Computed values

VTiCl₆ [C2/m, No. 12], Zr dopant on a vanadium site (Zr(V)), 1 out of 4 by vdW-DF-cx (remark: doubtful: it includes the strain energy of another functional's geometry) => substitutional energy -2.22 eV
Cu4O3 [I41/amd], In substituting for Cu (4-fold site), 1 in 16 by HSE06 hybrid DFT (remark: doubtful: the cell isn't fully relaxed) => substitutional energy 0.31 eV
PbMgF₆ [R-3, No. 148], In dopant on a Pb site (In(Pb)), 1 out of 4 by MACE-MPA-0 (machine-learned potential) => substitutional energy -0.18 eV
Ga₇Te₁₀ [R32, No. 155], Na dopant on a Ga site (Na(Ga)) (site 1 of 3), 1 out of 14 by r2SCAN meta-GGA => substitutional energy 0.13 eV
MgHg2Zn3Te6 [P3m1], Al substituting for Hg (site 2 of 2), 1 in 8 by optB88-vdW (remark: doubtful: it includes the strain energy of another functional's geometry) => substitutional energy -0.50 eV
La2Pd4GaAs3 [C222], In substituting for Pd (site 3 of 3), 1 in 12 by r2SCAN meta-GGA => substitutional energy 1.52 eV
ordered Mg₀.₁₂₅Zn₀.₈₇₅O [C2/m, No. 12], Cd dopant on a Zn site (Cd(Zn)) (site 1 of 4), 1 out of 21 by HSE06 hybrid DFT => substitutional energy 1.29 eV
Ba2AgAuSb2 [P-6m2], Sn substituting for Sb (next to 3 Ag), 1 in 8 by optB88-vdW => substitutional energy 1.01 eV
MgCd3Hg3S7 [P1], Sb substituting for Hg (site 1 of 3), 1 in 6 by DFT (PBEsol) => substitutional energy 1.42 eV
BaV2P2 [I4/mmm], Mo substituting for V, 1 in 10 by DFT-LDA (remark: doubtful: it includes the strain energy of another functional's geometry) => substitutional energy 0.33 eV
La₅Si₃O [P6₃/mcm, No. 193], Cl dopant on an O site (Cl(O)), 1 out of 4 by SevenNet-l3i5 (machine-learned potential) => substitutional energy 2.05 eV
B2 AlRu, Co dopant on a Ru site (Co(Ru)), 1 out of 16 by r2SCAN meta-GGA => substitutional energy 0.40 eV
Ca4Bi2Sb [I-42d], Cd substituting for Bi, 1 in 8 by PET-OMAD-S (machine-learned potential) => substitutional energy 0.96 eV
Ga₄In₂AsSb₅ [P3m1, No. 156], Bi dopant on a Sb site (Bi(Sb)) (site 3 of 5), 1 out of 15 by PET-OMat-S (machine-learned potential) => substitutional energy 0.45 eV
GaSF, Cd dopant on a Ga site (Cd(Ga)) in a sheet, 1 out of 12 by PET-OMat-S (machine-learned potential) => substitutional energy 1.51 eV
chalcopyrite AlCuSe₂, Ag dopant on an Al site (Ag(Al)), 1 out of 8 by PET-OMat-S (machine-learned potential) => substitutional energy 2.12 eV
Sn₄PdIr₂ [R-3m, No. 166], Cd dopant on a Sn site (Cd(Sn)) (6-fold site), 1 out of 16 by optB88-vdW (remark: doubtful: it includes the strain energy of another functional's geometry) => substitutional energy 0.40 eV
LiNbO3-type MgTiO3 [R3c], Te substituting for Mg, 1 in 8 by DFT (PBEsol) => substitutional energy 7.65 eV
Cu₅Si₂S₇ [P1, No. 1], Cd dopant on a Cu site (Cd(Cu)) (site 3 of 3), 1 out of 10 by HSE06 hybrid DFT => substitutional energy -1.02 eV
Au3CuIn2 [P4mm], Ga substituting for In (next to 6 Au and 4 Cu), 1 in 8 by PET-OMAD-S (machine-learned potential) => substitutional energy -0.07 eV
MnCuIn₂S₄ [I-42m, No. 121], Al dopant on a Mn site (Al(Mn)), 1 out of 4 by DFT (PBEsol) => substitutional energy -0.13 eV
Ga₈RhSc₂ [Cmmm, No. 65], Ta dopant on a Sc site (Ta(Sc)), 1 out of 6 by PET-OMat-S (machine-learned potential) => substitutional energy 1.80 eV
Hf₆N₂O [P-31m, No. 162], Se dopant on a N site (Se(N)), 1 out of 6 by r2SCAN+D3(BJ)-ATM+SOC => substitutional energy 3.24 eV
AuNb₇ [P4/mmm, No. 123], Ta dopant on a Nb site (Ta(Nb)) (site 3 of 3), 1 out of 28 by rev-vdW-DF2 (remark: doubtful: it includes the strain energy of another functional's geometry) => substitutional energy 0.01 eV